With r²SCAN+rVV10, we obtain for tetragonal-phase (P4mm) BaTiO3(001) with RuO2-terminated SrRuO3(001) top and bottom contacts shorted together (17 cation planes thick, ending in BaO, cubic perovskite SrRuO3 strained to fit the film, abrupt single-domain model, with Pb in place of all the outermost cations at its top interface, polarized toward the top interface, planes counted from the interface that the polarization points away from) (remark: not checked against measurements) an out-of-plane polar cation-anion offset in cation plane 7 of 0.07 Å, an out-of-plane polar cation-anion offset in cation plane 8 of 0.09 Å, an out-of-plane polar cation-anion offset in cation plane 9 of 0.07 Å, an out-of-plane polar cation-anion offset in cation plane 10 of 0.09 Å, an out-of-plane polar cation-anion offset in cation plane 11 of 0.07 Å and an out-of-plane polar cation-anion offset in cation plane 12 of 0.09 Å.

Calculations on the W(110)/wz-AlN(0001)/W(110) heterostructure under short-circuit conditions (12 cation planes thick, bcc W strained to fit the film, abrupt single-domain model, planes counted from the interface that the polarization points away from) with r²SCAN+rVV10 (remark: not checked against measurements) yield an out-of-plane polar cation-anion offset in cation plane 7 of 0.60 Å, an out-of-plane polar cation-anion offset in cation plane 8 of 0.60 Å, an out-of-plane polar cation-anion offset in cation plane 9 of 0.59 Å, an out-of-plane polar cation-anion offset in cation plane 10 of 0.59 Å, an out-of-plane polar cation-anion offset in cation plane 11 of 0.60 Å and an out-of-plane polar cation-anion offset in cation plane 12 of 0.63 Å.

Calculations on a wurtzite-phase GaN (0001) layer between two grounded C-terminated TiC (111) contacts (8 cation planes thick, rock-salt TiC strained to fit the film, single domain, planes counted from the interface that the polarization points away from) with r²SCAN+rVV10 (remark: not checked against measurements; an interface reacted) yield an out-of-plane polar cation-anion offset in cation plane 7 of 0.69 Å and an out-of-plane polar cation-anion offset in cation plane 8 of -2.44 Å.

Calculations on the Mo(110)/wz-Al0.75Sc0.25N(0001)/Mo(110) heterostructure under short-circuit conditions (8 cation planes thick, ordered alloy with zigzag chains of the rarer cation, bcc Mo strained to fit the film, abrupt single-domain model, planes counted from the interface that the polarization points away from) with r²SCAN+rVV10 (remark: not checked against measurements; the electrode is strained by up to 6.3%) yield an out-of-plane polar cation-anion offset in cation plane 7 of 0.57 Å and an out-of-plane polar cation-anion offset in cation plane 8 of 0.60 Å.

Calculations on the Al(001)/wz-Al0.67Sc0.33N(0001)/Al(001) heterostructure under short-circuit conditions (8-cation-layer monodomain film, minority cations ordered in zigzag chains, sharp interfaces, fcc Al electrodes strained to the film lattice, layer index increasing in the direction of the polarization) with r²SCAN+rVV10 (remark: not checked against measurements; an electrode reconstructed) yield an out-of-plane polar cation-anion offset in cation plane 7 of 0.51 Å and an out-of-plane polar cation-anion offset in cation plane 8 of 0.56 Å.

With r²SCAN+rVV10, we obtain for a shorted capacitor of tetragonal (P4mm) PbTiO3 (001) between SrO-ended SrRuO3(001) electrodes (17 cation planes thick, ending in TiO2, cubic perovskite SrRuO3 strained to fit the film, abrupt single-domain model, with Sn in place of all the outermost cations at its top interface, polarized toward the top interface, planes counted from the interface that the polarization points away from) (remark: not checked against measurements) an out-of-plane polar cation-anion offset in cation plane 7 of 0.13 Å, an out-of-plane polar cation-anion offset in cation plane 8 of 0.15 Å, an out-of-plane polar cation-anion offset in cation plane 9 of 0.13 Å, an out-of-plane polar cation-anion offset in cation plane 10 of 0.15 Å, an out-of-plane polar cation-anion offset in cation plane 11 of 0.13 Å and an out-of-plane polar cation-anion offset in cation plane 12 of 0.15 Å.

Calculations on tetragonal-phase (P4mm) KNbO3(001) with LaO-terminated LaNiO3(001) top and bottom contacts shorted together (17 cation planes thick, ending in NbO2, cubic perovskite LaNiO3 strained to fit the film, abrupt single-domain model, planes counted from the interface that the polarization points away from) with r²SCAN+rVV10 (remark: not checked against measurements) yield an out-of-plane polar cation-anion offset in cation plane 7 of 0.11 Å, an out-of-plane polar cation-anion offset in cation plane 8 of 0.06 Å, an out-of-plane polar cation-anion offset in cation plane 9 of 0.08 Å, an out-of-plane polar cation-anion offset in cation plane 10 of 0.04 Å, an out-of-plane polar cation-anion offset in cation plane 11 of 0.02 Å and an out-of-plane polar cation-anion offset in cation plane 12 of 0.00 Å.

With r²SCAN+rVV10, we obtain for a wurtzite-phase Al0.75Sc0.25N (0001) layer between two grounded Si-terminated CoSi2 (111) contacts (8 cation planes thick, ordered alloy with zigzag chains of the rarer cation, fluorite-type CoSi2 strained to fit the film, abrupt single-domain model, planes counted from the interface that the polarization points away from) (remark: not checked against measurements; an electrode reconstructed) an out-of-plane polar cation-anion offset in cation plane 7 of 0.56 Å and an out-of-plane polar cation-anion offset in cation plane 8 of 0.61 Å.

With r²SCAN+rVV10, we obtain for a shorted capacitor of wurtzite Al0.75Sc0.25N (0001) between Ta-ended TaC(111) electrodes (8 cation planes thick, ordered alloy with zigzag chains of the rarer cation, rock-salt TaC strained to fit the film, abrupt single-domain model, planes counted from the interface that the polarization points away from) (remark: not checked against measurements) an out-of-plane polar cation-anion offset in cation plane 7 of 0.53 Å and an out-of-plane polar cation-anion offset in cation plane 8 of 0.51 Å.

With r²SCAN+rVV10, we obtain for the Ag(111)/wz-AlN(0001)/Ag(111) heterostructure under short-circuit conditions (thickness 8 cation planes, fcc-Ag strained in plane to the ferroelectric, atomically sharp interfaces, monodomain, plane index increasing along P) (remark: not checked against measurements; the electrode is strained by up to 5.3%; an electrode reconstructed) an out-of-plane polar cation-anion offset in cation plane 7 of 0.57 Å and an out-of-plane polar cation-anion offset in cation plane 8 of 0.60 Å.

Calculations on a wurtzite-phase ZnO (0001) layer between two grounded O-terminated RuO2 (101) contacts (8 cation planes thick, rutile RuO2 strained to fit the film, abrupt single-domain model, planes counted from the interface that the polarization points away from) with r²SCAN+rVV10 (remark: not checked against measurements) yield an out-of-plane polar cation-anion offset in cation plane 7 of 0.59 Å and an out-of-plane polar cation-anion offset in cation plane 8 of 0.60 Å.

Calculations on a shorted capacitor of wurtzite GaN (0001) between Ti-ended TiB2(0001) electrodes (8 cation planes thick, AlB2-type TiB2 strained to fit the film, abrupt single-domain model, planes counted from the interface that the polarization points away from) with r²SCAN+rVV10 (remark: not checked against measurements; the electrode is strained by up to 5.2%) yield an out-of-plane polar cation-anion offset in cation plane 7 of 0.68 Å and an out-of-plane polar cation-anion offset in cation plane 8 of -0.99 Å.